Within r2SCAN+rVV10, against HSE06's band edges, Br-site Se (Se_Br) in Rb6Sn2O3Br4 (P-3m1) is found to have a dopant acceptor level above the VBM of 1.16 eV and a trap depth of the deepest defect level, relative to the nearest band edge of 1.16 eV.
Within r2SCAN+rVV10, ZnBe4PoTe4 (R3m) is found to have a compression modulus of 57 GPa.
HfNbO4 (P21/c) was studied in DFT (r2SCAN), where its D_calc equals 7.55 g/cm^3, its energy relative to competing phases equals 90 meV/atom, its atomization energy per atom equals 7.24 eV per atom and its DOS at E_F equals 0.13 per eV per atom.
Within DFT (r2SCAN), the (11-21) surface of Sr3MgGe5O14 (P321) is found to have a specific surface energy of 1.09 J/m^2.
BeCdSn2P4 (I-4) was studied in DFT (r2SCAN), where its formation energy from the elements equals -0.21 eV per atom.
The (110) surface of CaCu3Al2 intermetallic (Cmmm) was studied in the study of adsorption in HSE06+D4 (starting from r2SCAN's structures), where its HSE06-D4 adsorption energy of NH equals -0.89 eV, its HSE06-D4 adsorption energy of NH2 equals -0.66 eV and its E_ads(NH) − E_ads(NH2) (HSE06+D4) equals -0.22 eV.
Within DFT (r2SCAN), the (10-10) surface of NaCaPt6Au2B2 (P6/mmm) is found to have a specific surface energy of 1.40 J/m^2.
The (111) surface of CoN (F-43m) was studied in DFT (r2SCAN), where its ΔE_F* (r2SCAN) equals -0.50 eV.
Sr2Sb2O7 (Fd-3m) (ion: Cu, by: interstitial, directions: 1) was studied in HSE06 (on a learned potential's structures, which DFT didn't relax again where its forces were small, with any size correction from that potential's own relaxations, and in HSEsol's lattice), where its copper interstitial migration energy along the most favorable pathway (HSE06) equals 2.37 eV.
Zr3Bi intermetallic (Cmcm) was studied in DFT (r2SCAN), where its D_calc equals 8.38 g/cm^3, its energy relative to competing phases equals 25 meV/atom, its atomization energy per atom equals 5.14 eV per atom and its DOS at E_F equals 0.81 per eV per atom.
Within DFT (r2SCAN), the (01-12) surface of Co4AlGe3 (R3) is found to have a specific surface energy of 1.56 J/m^2.
Ru7Nb9O32 (Fmm2) was studied in DFT (r2SCAN), where its compression modulus equals 243 GPa.
Within DFT (r2SCAN), V8GeSi9As6 (Cm) is found to have a formation energy from the elements of -0.42 eV per atom.
Within DFT (r2SCAN), LiBa2B5O10 (P21/m) is found to have a mean atomic volume of 11.7 A^3/atom.
Within DFT (r2SCAN), lutetium nickel antimonide (Lu2NiSb2) (P-4m2) is found to have a formation energy from the elements of -1.02 eV per atom.
Sc3MgB4F (P3m1) was studied in DFT (r2SCAN), where its formation energy from the elements equals -1.19 eV per atom.
strontium cadmium arsenide (Sr2CdAs2) (Cmc21) was studied in r2SCAN+rVV10, where its formation energy from the elements equals -1.15 eV per atom.
Within DFT (r2SCAN), rhodium palladium silicide (RhPd3Si2) (Pn-3m) (face: (1 1 0)) is found to have a (110) surface energy (lowest-energy termination) of 1.42 J/m^2 and a Φ_(110) (most stable termination) of 4.69 eV.
Within G0W0 from r2SCAN, SrHf(BO3)2 (R-3c) is found to have a calculated E_g (G0W0) of 8.26 eV.
V3IrAl2 (P6/mmm) was studied in DFT (PBEsol), where its D_calc equals 8.02 g/cm^3, its energy relative to competing phases equals 149 meV/atom and its DOS at E_F equals 0.77 per eV per atom.
Within DFT (r2SCAN), a neutral missing Mn atom (v_Mn) in MnPd2 intermetallic (Pnma) (Mn-rich limit) is found to have an E_f of 2.67 eV.
The (110) surface of Y2CdSe4 (Pnma) was studied in r2SCAN+rVV10, where its specific surface energy equals 0.74 J/m^2.
NaSr2AsO4 (Pmn21) was studied in a learned potential, on a structure that the potential relaxed and DFT didn't, where its volume after relaxation with a machine-learning interatomic potential instead of DFT equals 15.44 A^3/atom, its energy of formation ΔE_f from a machine-learned interatomic potential at the geometry optimized with that potential rather than DFT equals -2.488 eV per atom and its MLIP energy above competing phases (MLIP-relaxed structure, no DFT relaxation) equals -17 meV/atom.
SrCaSn (Pnma) was studied in DFT (r2SCAN), where its net spin moment equals 0.00 μ_B/atom.